Simulation summary

Sr4PCl5 in Immm
functional: r²SCAN+SOC
valence spin splitting: 0.00 meV
valence spin splitting coefficient α: 0.00 eV Å
conduction spin splitting: 0.00 meV
conduction spin splitting coefficient α: 0.00 eV Å

K₂PbZnCl₆ in #148
functional: r²SCAN+SOC
valence spin splitting: 0.00 meV
valence spin splitting coefficient α: 0.00 eV Å
conduction spin splitting: 0.00 meV
conduction spin splitting coefficient α: 0.00 eV Å

Cs₆AuH₃F₂ in #12
functional: r²SCAN+SOC
valence spin splitting: 0.00 meV
valence spin splitting coefficient α: 0.00 eV Å
conduction spin splitting: 0.00 meV
conduction spin splitting coefficient α: 0.00 eV Å

Sr₂CaSnSe₄ in #10
functional: r²SCAN+SOC
valence spin splitting: 0.00 meV
valence spin splitting coefficient α: 0.00 eV Å
conduction spin splitting: 0.00 meV
conduction spin splitting coefficient α: 0.00 eV Å